DFT results

Task: estimate the r2SCAN result for La2Co2I (P63/mmc).
Answer: density ρ 6.54 g/cm3, signed distance to the hull of all other phases (positive above) -45 meV/atom, cohesive energy 4.33 eV/atom and electronic density of states at the Fermi level N(EF) 0.56 per eV per atom

Q: What does r2SCAN give for MgRu (#221)?
A: The density ρ is 6.84 g/cm3 and the cohesive energy is 3.75 eV/atom.

Task: estimate the r2SCAN result for La₂Ni₃Si₅ (#72).
Answer: density ρ 6.06 g/cm3, signed distance to the hull of all other phases (positive above) -5 meV/atom, cohesive energy 5.28 eV/atom and electronic density of states at the Fermi level N(EF) 0.30 per eV per atom

Task: estimate the HSE06 result for SbAs₃Te₆ (#6).
Answer: computed minimum vertical gap between the valence and conduction bands 0.50 eV